Crystal; Space group; System; Method; Result
LaYO3; P-6m2, no. 187; Zr_La, 1/6 substitution; DFT-r2SCAN; "lattice parameter a 6.080 Å; length of lattice vector c 3.130 Å; mean dopant–neighbour distance over the 6 closest atoms 2.174 Å; per-atom volume change ΔV/V0 -3.102 %"
Bi10Se3; R-3m; Cl substituting for Se (3-fold site), 1 in 12; r²SCAN+D3(BJ); "lattice parameter a 4.417 Å; length of lattice vector c 75.93 Å; mean dopant–neighbour distance over the 3 closest atoms 2.972 Å; per-atom volume change ΔV/V0 0.402 %"